Simulation summary

Q: What does DFT-r2SCAN give for copper metavanadate (space group #98)?
A: The energy gain of the FM state over the most stable alternative spin configuration is 1 meV per magnetic atom.